Computed values

* orthorhombic BaScAuS3 (110) (Cmcm), d_slab = 11.3 Å: GGA-PBEsol electron affinity χ 3.64 eV
* rhombohedral LuSF (11-20) (R-3m), d_slab = 5.8 Å: r²SCAN electron affinity χ 2.63 eV
* orthorhombic rubidium metavanadate (010) (Pbcm), d_slab = 17.0 Å: GGA-PBEsol electron affinity χ 3.43 eV
* YSbS3 (P21/m), (010) surface, 6.1 Å film: vdW-DF3-opt1 electron affinity χ 4.57 eV
* orthorhombic Ag2GeS3 (100) (Imm2), d_slab = 7.6 Å: BEEF-vdW electron affinity χ 4.42 eV
* Cu2HgGeS2Te2 (Fmm2), (110) surface, 11.6 Å film: GGA-PBEsol electron affinity χ 4.56 eV
* tetragonal Ga4GeSb2Te (100) (I-42m), d_slab = 9.0 Å: DFT-LDA electron affinity χ 4.30 eV
* monoclinic Mg3Se2Te (010) (Cc), d_slab = 6.5 Å: HISS electron affinity χ 2.97 eV
* Ag2HfCl6, neutral Cl vacancy in a sheet, 36-atom cell: HSE electron affinity χ 4.34 eV
* orthorhombic Ba5P4 (001) (Cmce), d_slab = 4.2 Å: GGA-PBEsol electron affinity χ 1.56 eV
* rhombohedral potassium hexafluoroosmate(V) (R-3), (11-20) surface plane, d_slab = 7.5 Å: HSE electron affinity χ 5.43 eV
* Ba2SrSeO6 (Fm-3m), (110) surface, 5.9 Å film: BLYP electron affinity χ 1.73 eV
* tetragonal titanium orthosilicate (100) (P-42_1m), d_slab = 6.6 Å: HSE electron affinity χ 4.86 eV
* CaAuSb, slab cut parallel to the (10-10) plane, slab thickness of about 8 Å: GGA-PBEsol electron affinity χ 4.20 eV
* RbTlO (C2/m), (110) surface, 10.6 Å film: HSE electron affinity χ 1.10 eV
* tetragonal MgZn2SSe2 (100) (I-4m2), d_slab = 6.0 Å: DFT-LDA electron affinity χ 4.02 eV